Calculated properties

Calculations on SrMgPt4Sn2 (space group R-3m) with SevenNet-l3i5 (machine-learned potential) yield a formation energy per atom of -0.70 eV per atom.
With PET-MAD-S 1.6 (machine-learned potential), we obtain for monoclinic AgCd2GaS4 (space group No. 6) a formation energy per atom of -0.66 eV per atom.
With AM05, we obtain for monoclinic NbMo2Mn6Si3 (space group No. 12) (remark: doubtful: it includes the strain energy of another functional's geometry) a formation energy per atom of -0.38 eV per atom.
With r2SCAN, we obtain for Ba3ZnO4 (space group R-3c) a formation energy per atom of -2.55 eV per atom.
Calculations on tetragonal K2InH5 (space group No. 123) with PET-OMat-S (machine-learned potential) yield a formation energy per atom of -0.06 eV per atom.
Calculations on YZrPt2 (space group P4/mmm) with RPA@r2SCAN yield a formation energy per atom of -1.08 eV per atom.
Calculations on rhombohedral Mg2GaBiO6 (space group No. 146) with HSE06 yield a formation energy per atom of -1.90 eV per atom.
Calculations on tetragonal V4Mo3Ir (space group No. 123) with SevenNet-0 (machine-learned potential) yield a formation energy per atom of -0.28 eV per atom.
Calculations on monoclinic PtV2S2Se4 (space group No. 12) with r2SCAN (remark: doubtful: it includes the strain energy of another functional's geometry) yield a formation energy per atom of -0.68 eV per atom.
Calculations on orthorhombic AgSbTe (space group No. 62) with PBEsol yield a formation energy per atom of 0.02 eV per atom.
Calculations on monoclinic Sc6CN2 (space group No. 12) with HSE06 yield a formation energy per atom of -1.14 eV per atom.
Calculations on CoCu7 (space group P-6m2) with PET-OMat-S (machine-learned potential) yield a formation energy per atom of 0.27 eV per atom.
Calculations on orthorhombic Rb2Ag2HfO4 (space group No. 21) with MACE-MPA-0 (machine-learned potential) yield a formation energy per atom of -1.57 eV per atom.
With SCAN, we obtain for triclinic Si4AsN3O2 (space group No. 1) (P1 ordering, 42% unlike pairs) (remark: doubtful: it includes the strain energy of another functional's geometry) a formation energy per atom of -1.45 eV per atom.
Measurements on Pd3Si (Pnma) find a formation enthalpy of -253 kJ/mol (298 K). Calculations on cubic Pd3Si (space group No. 221) with RPA@PBEsol (remark: doubtful: it includes the strain energy of another functional's geometry) yield a formation energy per atom of -0.43 eV per atom.
With SevenNet-0+D3(BJ) (machine-learned potential), we obtain for rhombohedral Ga4TeSe3 (space group No. 160) a formation energy per atom of -0.52 eV per atom.
Calculations on MgVO2 (space group C2/m) with MS-PBEl yield a formation energy per atom of -2.33 eV per atom.
Calculations on monoclinic Ba3Ga4Si2 (space group No. 12) with vdW-DF (remark: doubtful: it includes the strain energy of another functional's geometry) yield a formation energy per atom of -0.54 eV per atom.
With r2SCAN+D3(BJ), we obtain for triclinic Zr3S2Te2Se2 (space group No. 1) (P1 ordering, 60% unlike pairs) a formation energy per atom of -1.49 eV per atom.
With WC, we obtain for hexagonal PdCu5 (space group No. 189) (remark: doubtful: it includes the strain energy of another functional's geometry) a formation energy per atom of -0.04 eV per atom.
With r2SCAN+rVV10, we obtain for monoclinic C2H6N4Se2 (space group No. 14) a formation energy per atom of 0.04 eV per atom.
Experimentally, Cu3Sn (ε) has a formation enthalpy of -31 kJ/mol (298 K). Calculations on gamma-Cu3Sn with SCAN yield a formation energy per atom of 0.07 eV per atom.
With r2SCAN, we obtain for orthorhombic MgIr2Sn2 (space group No. 59) a formation energy per atom of -0.37 eV per atom.
With PBEsol, we obtain for trigonal Hf2TiCr3C2 (space group No. 156) a formation energy per atom of -0.10 eV per atom.
With HSE06, we obtain for hexagonal RbIrS2 (space group No. 194) a formation energy per atom of -0.84 eV per atom.
Calculations on V4SeTe7 (space group P3m1) with rSCAN (remark: doubtful: it includes the strain energy of another functional's geometry) yield a formation energy per atom of -0.45 eV per atom.
With r2SCAN+D3(BJ)-ATM, we obtain for tetragonal Mg2La2Sb2P (space group No. 139) a formation energy per atom of -1.06 eV per atom.
With r2SCAN, we obtain for orthorhombic Zn4SSe3 (space group No. 31) a formation energy per atom of -0.87 eV per atom.
Calculations on monoclinic MgAg2SiTeSe3 (space group No. 9) with LAK (remark: doubtful: it includes the strain energy of another functional's geometry) yield a formation energy per atom of -0.35 eV per atom.
Calculations on monoclinic C6H8P2 (space group No. 14) with LDA (remark: doubtful: it includes the strain energy of another functional's geometry) yield a formation energy per atom of 0.01 eV per atom.
Calculations on rhombohedral Pb2CdSnSe4 (space group No. 160) with PET-MAD-S 1.6 (machine-learned potential) yield a formation energy per atom of -0.60 eV per atom.
With PBEsol, we obtain for orthorhombic CdHg4S3Te2 (space group No. 44) a formation energy per atom of -0.20 eV per atom.